DFT results

Ge2Al2S5, 2D form | PBE | formation energy from the elements -0.61 eV atom⁻¹
ordered AlP0.5Sb0.5 (#156), uniaxial [11-20] strain of -1.5% | LDA | energy relative to the unstrained structure 1.799 meV atom⁻¹ | uniaxial stress σ (positive in tension) -1.556 GPa
MnP-type iron monophosphide (#62), (010) in-plane biaxial strain of +2% | WC | total magnetic moment per atom 0.00 μ_B/atom
SrNi2Ag3 (#191) | MACE-MPA-0 (machine-learned potential) | VRH shear modulus G 29.93 GPa | E_VRH 78.11 GPa | elastic constant C11 95.46 GPa | elastic constant C12 46.73 GPa | elastic constant C13 49.12 GPa | elastic constant C33 124.6 GPa
Pt2HgTe3 (P-3m1), -2% biaxial strain in the (0001) plane | LDA | mean density of states in a window of roughly ±0.4 eV centred on EF 0.230 states/eV per atom
W6Mo (#148), (0001) in-plane biaxial strain of +4.5% | r²SCAN | strain along the (0001) plane normal -2.932 %
lithium zirconium nitride (Li2ZrN2) (#164), uniaxial [11-20] strain of +3% | PBEsol | calculated minimum direct band gap 2.395 eV
Y3BiO4Se2 (#38), (010) in-plane biaxial strain of -1% | PBEsol | calculated bandgap energy 1.75 eV
defect chalcopyrite zinc gallium selenide | GLLB-SC | electron effective mass 0.16 mₑ
simple cubic bismuth | LDA | mean density of states in a window of roughly ±0.2 eV centred on EF 0.532 states/eV per atom | average Fermi velocity 17.53 10⁵ m/s
Ga4AlNAs4 (#119) | PBE0 | calculated bandgap energy 1.59 eV
InGaAlP3 (Cm), at 2 GPa | r²SCAN | directionally averaged hole effective mass (harmonic mean) 0.297 mₑ